DFT results

formula	case	theory	deformation energy of the surface [eV]	deformation energy of the adsorbate [eV]	interaction energy of the deformed adsorbate and surface [eV]	nonlocal dispersion term of the adsorption energy [eV]
SiH3(NMe2) adsorbed on Si(100)-(2×1), with one H on each dimer atom	coverage 0.85 per nm², intact	r2SCAN+rVV10	0.00	0.01	-0.36	-0.24
tBuNH2 adsorbed on hydroxylated monoclinic ZrO2(-111), with 4.5 bridging OH per nm²	coverage 0.75 per nm², intact	r2SCAN+rVV10	0.19	0.03	-1.66	-0.42